Computed values

GGA-PBEsol run on Cu2SnSeTe2 [#36] finished: electronic DOS in a window of about ±0.4 eV centered on the Fermi energy = 0.343 states/eV per atom, VRH shear modulus G = 19.46 GPa, Hill-averaged Young's modulus = 52.44 GPa, νH = 0.347, aggregate compressional wave velocity VP = 3.684 km s⁻¹, aggregate shear-wave velocity VS = 1.783 km s⁻¹
HSE run on CaScPt2 [#38] finished: electronic DOS in a window of about ±0.4 eV centered on the Fermi energy = 0.394 states/eV per atom
PBEsol+U run on Pd3Ag2AuO6 [#10] finished: electronic DOS in a window of about ±0.4 eV centered on the Fermi energy = 0.358 states/eV per atom
GGA-PBEsol run on cubic dititanium carbide finished: electronic DOS in a window of about ±0.4 eV centered on the Fermi energy = 0.528 states/eV per atom, VRH shear modulus G = 84.91 GPa, Hill-averaged Young's modulus = 214.1 GPa, elastic constant C11 = 215.9 GPa, elastic constant C12 = 115.6 GPa, elastic constant C44 = 120.8 GPa
r²SCAN run on Ta4ZrNbW2Co4 [#38] finished: electronic DOS in a window of about ±0.4 eV centered on the Fermi energy = 0.882 states/eV per atom
r2SCAN+rVV10 run on Ni5PtB6 [#8] finished: electronic DOS in a window of about ±0.4 eV centered on the Fermi energy = 0.272 states/eV per atom, mixing energy relative to PtB and NiB in the R-3m structure = -7.311 meV per atom
LDA run on MgLaY [#107] finished: electronic DOS in a window of about ±0.4 eV centered on the Fermi energy = 1.184 states/eV per atom
r²SCAN run on In5Al2As4Bi3 [#160], using the In5Al2As4Sb3 cell parameters finished: electronic DOS in a window of about ±0.4 eV centered on the Fermi energy = 0.061 states/eV per atom
HSEsol run on Ta2Nb3TiC6 [#156] finished: electronic DOS in a window of about ±0.4 eV centered on the Fermi energy = 0.275 states/eV per atom
HSE12s run on theta-tantalum mononitride [#187] finished: electronic DOS in a window of about ±0.4 eV centered on the Fermi energy = 0.024 states/eV per atom, highest phonon frequency at q = 0 for the cell used in the calculation = 621.0 cm^-1
GGA-PBEsol run on Ti3Ta3C4Si2 [#156] finished: electronic DOS in a window of about ±0.4 eV centered on the Fermi energy = 0.351 states/eV per atom, VRH shear modulus G = 139.5 GPa, Hill-averaged Young's modulus = 347.0 GPa, elastic constant C11 = 383.9 GPa, elastic constant C12 = 117.5 GPa, elastic constant C13 = 168.3 GPa
GGA-PBEsol run on BaMgPdZn [#8] finished: electronic DOS in a window of about ±0.4 eV centered on the Fermi energy = 0.545 states/eV per atom
r²SCAN run on NbV3Pd8 [C2/m] finished: electronic DOS in a window of about ±0.4 eV centered on the Fermi energy = 0.763 states/eV per atom
optB88-vdW run on BaSrMg2Ge2 [#99] finished: electronic DOS in a window of about ±0.4 eV centered on the Fermi energy = 0.162 states/eV per atom
r²SCAN run on Co2Pt8ZnCd [I4/mmm], at 10 GPa finished: electronic DOS in a window of about ±0.4 eV centered on the Fermi energy = 0.634 states/eV per atom, spin polarisation in the vicinity of the Fermi level = -31.72 %, highest spin magnetic moment among all atomic sites = 2.209 μ_B
HISS run on Ti6Nb2VZn3 [#65], -2.4% isotropic strain within the (001) plane finished: electronic DOS in a window of about ±0.4 eV centered on the Fermi energy = 0.709 states/eV per atom, total energy per atom referenced to zero strain = 5.642 meV per atom, mean in-plane stress (negative in compression) = -1.627 GPa
TPSS run on PtSi2 [#225] finished: electronic DOS in a window of about ±0.4 eV centered on the Fermi energy = 0.322 states/eV per atom
r2SCAN+SOC run on AlB2-type yttrium diboride finished: electronic DOS in a window of about ±0.4 eV centered on the Fermi energy = 0.296 states/eV per atom, direction-averaged Drude plasma frequency = 5.218 eV, intraband plasma energy for polarisation parallel to the basal plane = 5.406 eV, unscreened plasma frequency along c = 4.819 eV, orientation-averaged ρλ product = 12.19 10⁻¹⁶ Ω m², in-plane ρλ product = 11.16 10⁻¹⁶ Ω m²
r2SCAN+rVV10 run on Nb2Pd3Pt3 [#21] finished: electronic DOS in a window of about ±0.4 eV centered on the Fermi energy = 0.493 states/eV per atom
LDA run on Sc3CoRuNi [#139] finished: electronic DOS in a window of about ±0.4 eV centered on the Fermi energy = 0.491 states/eV per atom
vdW-DF3-opt2 run on HgSbP [#8] finished: electronic DOS in a window of about ±0.4 eV centered on the Fermi energy = 0.178 states/eV per atom
mBEEF run on La2W4Pb3SiC2 [I4mm] finished: electronic DOS in a window of about ±0.4 eV centered on the Fermi energy = 0.549 states/eV per atom
GGA-PBEsol run on Co2RhNi3Zn6 [Immm] finished: electronic DOS in a window of about ±0.4 eV centered on the Fermi energy = 0.725 states/eV per atom, VRH shear modulus G = 74.23 GPa, Hill-averaged Young's modulus = 196.2 GPa, highest phonon frequency at q = 0 for the cell used in the calculation = 283.7 cm^-1, mixing energy relative to RhNiZn2 and CoNiZn2 in the Fm-3m structure = 4.021 meV per atom, νH = 0.321
LDA run on Nb10CoRh [#12] finished: electronic DOS in a window of about ±0.4 eV centered on the Fermi energy = 0.956 states/eV per atom